First-principles data

FeNi2Ge (Fm-3m) by HSE -> volume 11.8 Å³ per atom
Al4CO4 (Cmc21), -1% uniaxial strain along [010] by LDA -> theoretical band gap 3.83 eV
2H-gold, uniaxially strained by -1% along [11-20] by HSE12s (remark: doubtful: the k-mesh, or the interpolation on it, may be too coarse) -> lowest optical phonon at the zone centre (negative if imaginary) 46.11 cm⁻¹
CaGeCl4 (C2/m) by r²SCAN -> hole mass (harmonic mean over directions) 1.187 m_e
MgScNO (Pmma) by MACE-MPA-0 (machine-learned potential) (remark: without LO-TO splitting) -> top optical phonon 532 cm⁻¹
RbPtO6Br (P312) by SevenNet-0 (machine-learned potential) -> elastic constant C44 13.64 GPa, Poisson's ratio (Hill average) 0.317, longitudinal speed of sound in a polycrystal 4.003 km/s, transverse speed of sound in a polycrystal 2.074 km/s, elastic Debye temperature 271.4 K
Al2Sc2Zr (I4/mmm) by r²SCAN -> resistivity times mean free path, ρλ (along c) 21.30 10⁻¹⁶ Ω m²
Y2AgC (R-3m) by mBEEF -> energy of formation -0.39 eV per atom
TaNbSi2As2 (P4mm) by r²SCAN -> energy of formation -0.60 eV per atom
CaMg2Pt3 (P4/mmm) by rMS-RPBEl -> density of states within about 0.2 eV of the Fermi level 0.296 states/eV per atom
CoMn7 (Fm-3m) by HSE -> theoretical band gap 0.00 eV
Sc3Pt2Al (Immm) by r²SCAN -> longest distance from Al to its first shell of neighbours 3.129 Å
Y2Sc2As3S (Cmmm) by r2SCAN+rVV10 -> density of states within about 0.4 eV of the Fermi level 0.259 states/eV per atom
ZrSn2S2Se4 (C2/m) by HSE06+D3(BJ) -> theoretical smallest direct gap 1.251 eV, hole mass (harmonic mean over directions) 0.369 m_e
ScLa2Y (P4/mmm) by PET-OMAD-S (machine-learned potential) (remark: doubtful: it relaxed to a cell whose proportions differ from the given one's by over 8%) -> shear modulus (Hill average) 9.83 GPa, Young's modulus (Hill average) 26.84 GPa, elastic constant C11 53.20 GPa, elastic constant C12 25.85 GPa, elastic constant C13 23.93 GPa, elastic constant C33 45.22 GPa
lutetium oxyselenide (P-3m1) by MACE-MPA-0 (machine-learned potential) -> energy of formation -3.26 eV per atom